Compound & System & Method & Shortest bond from adsorbate Si to surface Cu [Å] \\
\hline
SiF3/Cu(111), clean surface & coverage 1.14 per nm², intact & vdW-DF2 & 2.32 \\